G0W0 with the Bethe-Salpeter equation (from r2SCAN) predicts that HfCs₂O₃ (Cmcm, no. 63) has a theoretical optical energy gap from BSE on top of G0W0 of 5.37 eV, a lowest zero-momentum exciton energy EX (G0W0/BSE) of 5.38 eV and a theoretical excitonic binding energy entering the optical bandgap of 0.88 eV.
G0W0 with the Bethe-Salpeter equation (from r2SCAN) gives Fr₂GeH₆ (Fm-3m, no. 225) (remark: estimated for the indirect exciton, with the direct one at 3.26 eV) a theoretical optical energy gap from BSE on top of G0W0 of 2.93 eV.